Simulation summary

Task: estimate the r2SCAN+D3(BJ) result for C34H44 (space group P-1) (remark: doubtful: the cell isn't fully relaxed).
Answer: hole eff. mass (directional harmonic avg.) 7.080 mₑ